First-principles data

r²SCAN run on AlN (P63mc), wurtzite phase, under uniaxial tensile stress in the [10-11] direction finished: true stress in tension at 1% strain = 3.16 GPa, true stress in tension at 2.5% strain = 7.89 GPa, true stress in tension at 5% strain = 15.6 GPa, true stress in tension at 7.5% strain = 23.0 GPa, true stress in tension at 10% strain = 29.7 GPa, true stress in tension at 12.5% strain = 35.7 GPa
r²SCAN run on AlRu (Pm-3m), stretched along [100] with all other stress components relaxed to a constant 8 GPa hydrostatic pressure, stress and strain in excess of their hydrostatic values finished: true stress in tension at 1% strain = 2.62 GPa, true stress in tension at 2.5% strain = 6.32 GPa, true stress in tension at 5% strain = 12.0 GPa, true stress in tension at 7.5% strain = 17.0 GPa, true stress in tension at 10% strain = 21.4 GPa, true stress in tension at 12.5% strain = 25.3 GPa
RPBE run on C (Fd-3m), uniaxial deformation normal to the (110) planes, Poisson effect suppressed (remark: past the first instability in r2SCAN) finished: true stress in tension at 21% strain = 108.1 GPa, true stress in tension at 24% strain = 108.9 GPa, true stress in tension at 27% strain = 107.1 GPa, true stress in tension at 30% strain = 102.5 GPa
RPBE run on Rh (Fm-3m), uniaxial tension along [111] superimposed on a constant hydrostatic tensile stress of 2 GPa, other stress components relaxed, stress and strain relative to the hydrostatic state finished: true stress in tension at 1% strain = 3.92 GPa, true stress in tension at 2.5% strain = 9.30 GPa, true stress in tension at 5% strain = 16.8 GPa, true stress in tension at 7.5% strain = 22.6 GPa